First-principles data

RPBE//r²SCAN+rVV10 run on β-Si₃N₄(0001) with NH₂ at 6.0 × 10¹⁴ cm⁻² and NH at 6.0 × 10¹⁴ cm⁻², reaction N-H* + N-Si(NH2)3* → (N)2Si(NH2)2* + NH3 (condensation; following N-H* + SiCl4 → N-SiCl3* + HCl and then N-SiCl3* + NH3 → N-SiCl2(NH2)* + HCl and then N-SiCl2(NH2)* + NH3 → N-SiCl(NH2)2* + HCl and then N-SiCl(NH2)2* + NH3 → N-Si(NH2)3* + HCl; the grafted Si is bonded to one NH of the surface), periodic cell with a 1.50 nm² cross section (remark: not checked against measurements; includes a rearrangement after desorption; the by-product is still bonded) finished: desorption energy of the gaseous product = -1.70 eV
PBE0-D3(BJ)//ωB97X-D3(BJ) run on reactant complex of the gas-phase oxidative addition NbHCp2 + Si2H6 → NbH(SiH3)2Cp2, spin triplet (remark: not checked against measurements) finished: enthalpy at 298 K relative to the separated reactants = -14.7 kJ/mol
r2SCAN run on ZrSi₂ (zirconium disilicide) (Cmcm), cobalt dopant on a silicon site (Co_Si), most stable of the symmetry-inequivalent sites (remark: not checked against measurements) finished: solution energy (against bulk Co and bulk Si) = 0.66 eV
RPBE on rescaled r²SCAN geometries run on CoSi (P213), free-standing 0.66 nm thick (100) film, 12 atomic layers, both faces Co/Si-terminated and cut 0.87 Å above the next Co/Si layer, with 5.2 Cl atoms/nm² adsorbed in an ordered layer on the top face (remark: a lower magnetic state may have been missed; functionals differ widely on its moments) finished: density of states at the Fermi level (per atom of the conductor) = 0.662 states/(eV atom)
RPBE on r²SCAN+rVV10 geometries run on short-circuited stack of SrO-terminated SrRuO₃(001) bottom electrode, tetragonal P4mm PbTiO₃ (001) film and Pt(001) top electrode, 17 cation planes, TiO₂-terminated, cubic perovskite SrRuO₃ and fcc Pt electrodes strained to the film, abrupt single-domain model, P down after spontaneous switching from P up (remark: the same calculation in HSE06 missed its lab check; carriers spilled into the film in r2SCAN+rVV10, so barriers and fields reflect a pinned band edge, not the interface) finished: electron barrier (interface that the polarization points away from) = 0.62 eV, electron barrier (interface that the polarization points toward) = -0.30 eV, hole barrier (interface that the polarization points away from) = 1.11 eV, hole barrier (interface that the polarization points toward) = 2.03 eV
r²SCAN on r²SCAN+rVV10 geometries run on H-terminated Si(100)-(2×1) (one H per dimer atom), C atom (in C5H12CuNO; bonded to H, O and 2 C) of the adsorbed product of the step Si-H* + Cu(dmap)2 → Si-Cu(dmap)* + Hdmap (dmap = 1-dimethylamino-2-propoxo), θ = 0.85 nm⁻² (remark: the product may have lower forms) finished: Bader charge of C (ground state) = 0.64 e, Bader charge of C (with the core hole, counting its charge) = -0.50 e, adsorbate's gain of Bader electrons with the core hole (which overstates the charge transfer) = 0.25
LAK on r²SCAN geometries run on a-Ga-Zn-O (cation ratio Ga:Zn = 1:1), O atom (bonded to 1 Ga and 2 Zn; to 1 Ga and 3 Zn without the defect; 3.28 Å from the defect) at an O vacancy (charge +2; the missing O was bonded to 2 Ga and 2 Zn; nearest metals Ga at 1.9 Å, Zn at 2.2 Å, Zn at 2.3 Å, Ga at 3.3 Å and Zn at 3.6 Å) (remark: such values missed their lab check; a learned potential made the glass; includes a lasting rearrangement of the glass; the sign means little, as η is near 1) finished: quadrupole coupling C_Q of ¹⁷O = -3.71 MHz
RPBE run on S migration along the Σ9 (114)[1-10] symmetrical tilt grain boundary in fcc Cu (remark: the same calculation in r2SCAN missed its lab check) finished: energy of the substitutional S above the most stable state of S there = 0.00 eV, energy of the pair of substitutional S and a vacancy on Cu sites above the most stable state of S there = 0.41 eV, energy of the S interstitial or interstitialcy above the most stable state of S there = 0.71 eV
HSE06 run on 4H-carborundum (P6₃mc), pair made of a titanium dopant on a silicon site and a chlorine dopant on a carbon site (Ti_Si–Cl_C), most stable configuration of each charge state (remark: the spin is unsure; not checked against measurements) finished: change in formation energy at a hydrostatic volume change of -1.5% (charge +1, Fermi level at the valence band top) = 362 meV, change in formation energy at a hydrostatic volume change of +1.5% (charge +1, Fermi level at the valence band top) = -357 meV, change in formation energy at -2% biaxial strain in the (001) plane (charge +1, Fermi level at the valence band top) = 1200 meV, change in formation energy at +2% biaxial strain in the (001) plane (charge +1, Fermi level at the valence band top) = -1051 meV, change in formation energy at -1% strain under uniaxial stress along [100] in the most favourable orientation (charge +1, Fermi level at the valence band top) = 262 meV, change in formation energy at +1% strain under uniaxial stress along [100] in the most favourable orientation (charge +1, Fermi level at the valence band top) = -210 meV
r2SCAN run on Ni migration along the Σ9 (221)[1-10] symmetrical tilt grain boundary in fcc Al (remark: this method missed its lab check) finished: migration barrier of the pair of substitutional Ni and a vacancy on Al sites (along [1-10]) = 0.73 eV, migration barrier of the pair of substitutional Ni and a vacancy on Al sites (along [11-4]) = 0.87 eV, migration barrier of the Ni interstitial or interstitialcy (along [1-10]) = 0.74 eV, migration barrier of the Ni interstitial or interstitialcy (along [11-4]) = 1.53 eV
HISS run on gallium substituting for hafnium near the interface of amorphous HfO₂ on amorphous InGaZn₄O₇, a-HfO₂ side, 2.1 Å from interface 2, site with 8 O nearest neighbors (remark: one site in one model; shallow levels aren't counted) finished: stable charge with the Fermi level at the VBM of amorphous InGaZn4O7 = 2 e, stable charge with the Fermi level at the CBM of amorphous InGaZn4O7 = -1 e
transition-state theory on RPBE//r²SCAN+rVV10 run on clean (001)-oriented β-Mo₂N slab, etch step CF4(g) → CF3 (on 3 Mo) + F (on 1 Mo) (CF4 breaking its C-F bond), lateral cell area of 1.44 nm² (remark: not checked against measurements; its electronic state is in doubt; r2SCAN+rVV10's magnetism here may be an artefact; the surface is metastable, as it has a lower form) finished: log10 of the rate of crossing the barrier in s⁻¹ (from the gas at 1 Torr, per free site, 25 °C) = -17.5, log10 of the rate of crossing the barrier in s⁻¹ (from the gas at 1 Torr, per free site, 250 °C) = -8.5, log10 of the rate of crossing the barrier in s⁻¹ (from the gas at 1 Torr, per free site, 600 °C) = -3.5
HSE06 run on nitrogen substituting for oxygen near the interface of amorphous Al₂O₃ on amorphous InGaZn₄O₇, layer: amorphous Al₂O₃, distance from interface 1: 0.3 Å, bonded atoms: 1 Al + 1 Ga + 2 Zn (remark: one site in one model) finished: net spin moment (charge state +5) = 0.00 μB, length of the N atom's shortest bond, to O (charge state +5) = 1.224 Å, intrinsic atomic orbital (IAO) charge of the N atom (charge state +5) = 0.37 e
r²SCAN+rVV10 run on 5-atom Bi nanocluster on W(110) with O occupying threefold hollows in a (2×1) superstructure at 50% of a monolayer, most favorable adsorption geometry found, cluster unreacted with the surface (remark: this method missed its lab check; the flat form isn't level) finished: binding energy per atom against isolated adatoms (positive if bound) = -0.20 eV, binding energy per atom against free atoms (positive if bound) = 2.80 eV, energy to split into adsorbed clusters of 3 and 2 atoms = -0.82 eV
HSE06 (relaxed in HSE06) run on interstitial H in amorphous In-Ga oxide (In:Ga = 1:1), 180-atom sample no. 5, Fermi level at the conduction band minimum, against ½H2 (remark: a learned potential made the glass; the activation energy is too high, to judge by measurements) finished: lowest formation energy plus long-range migration barrier (charge +1) = 0.26 eV
RPBE on r²SCAN+rVV10 geometries run on short-circuited Ru(0001)/Hf₀.₅Zr₀.₅O₂(111)/Ru(0001) capacitor with a polar Pca2_1 film, 6 cation planes thick, ordered alloy, hcp Ru strained to fit the film, abrupt single-domain model, polarization counted from cubic fluorite, with In in place of all the outermost cations and 1/2 O removed for each outermost cation at its top interface, polarized away from the top interface (remark: the same calculation in HSE06 missed its lab check) finished: electron barrier (interface that the polarization points away from) = 2.44 eV, electron barrier (interface that the polarization points toward) = 1.79 eV, hole barrier (interface that the polarization points away from) = 1.64 eV, hole barrier (interface that the polarization points toward) = 2.29 eV
optB86b-vdW run on a parallel bilayer of GaSe-type AlSe on HfSe2 midway between AbC AbbA and AbC BccB stacking, sites lettered from the bottom, anions in capitals, strained to a common lattice (remark: not checked against measurements; sensitive to the choice of valence shells) finished: energy relative to AbC AbbA stacking = 22.05 meV per unit cell, interlayer spacing between the facing atomic planes = 3.279 Å
PBEsol run on Sn diffusion along the coincidence interface of Rh(111) with O-terminated α-quartz SiO2(0001), matched at 13:4 surface cells, rotated by 13.9°, SiO2 strained by -1.5% and -1.5% (remark: the same calculation in r2SCAN missed its lab check; an idealized interface) finished: energy of the substitutional Sn above the most stable state of Sn there = 0.00 eV, energy of the pair of substitutional Sn and a vacancy on Rh sites above the most stable state of Sn there = 0.32 eV
HSE06 run on baddeleyite (zirconium oxide), manganese dopant on a zirconium site (Mn_Zr), net charge +1, spin quantum number 2, approx. C1 local symmetry finished: net spin on all the Mn atoms = 2.99 electrons, net spin on all the O atoms = 1.01 electrons, net spin on all the Zr atoms = 0.00 electrons
binary-encounter-Bethe (BEB) theory on G0W0 levels//ωB97X-D3(BJ) run on gaseous CoCl3, name: cobalt trichloride (remark: not checked against measurements) finished: peak total electron-impact ionization cross section = 12.7 Å², electron energy at the peak of the ionization cross section = 78 eV
ωB97X-D3(BJ) run on gaseous LaCl2(OtBu)⁻, doublet, anion of: (tert-butoxo)dichlorolanthanum finished: zero-point energy = 3.448 eV
r²SCAN on HSE06 geometries run on polar orthorhombic hafnium dioxide (Pca2₁), scandium dopant on a hafnium site (Sc_Hf), charge +1, spin 1, about C1 symmetry, nucleus: Sc with 7 O at 2.08 to 2.28 Å, part of the defect, 2.15 Å from the atom with the most spin (remark: a lower, rearranged state exists; the electron may be partly the host's own) finished: net spin on the atom (in its Voronoi cell) = -0.020 electrons
LAK with a full core hole on r²SCAN geometries run on amorphous 2:1:1 indium-gallium-zinc oxide, O atom (neighbours Ga at 1.82 Å (which has 4 O), Zn at 2.08 Å (4 O), Zn at 2.09 Å (4 O), In at 2.26 Å (4 O); 2.1 Å from the defect) at an O vacancy (charge 0; the missing O was bonded to 1 In and 2 Ga; nearest metals In at 1.6 Å, Ga at 1.7 Å, Ga at 2.2 Å, Zn at 3.4 Å and Zn at 3.5 Å), broadened by 1 eV, energy scale aligned to the experimental peak of ZnO (remark: not checked against measurements; a learned potential made the glass) finished: peak cross-section of the O K-edge absorption (1st of 4 peaks) = 1.14 Mb, peak cross-section of the O K-edge absorption (2nd of 4 peaks) = 0.73 Mb, peak cross-section of the O K-edge absorption (3rd of 4 peaks) = 0.46 Mb, peak cross-section of the O K-edge absorption (4th of 4 peaks) = 0.48 Mb
r²SCAN+rVV10 run on Hf₀.₅Zr₀.₅O₂:(Al,P) in the polar Pca2₁ phase, on 3.12% and 3.12% of cation sites respectively, stress-free, single Hf₁₅Zr₁₅AlPO₆₄ special quasirandom structure, collective polarization reversal through the Pbcm intermediate with oxygen crossing the cation planes finished: volume per cation site (at the transition state) = 32.75 Å³, computed band gap (at the transition state) = 4.4 eV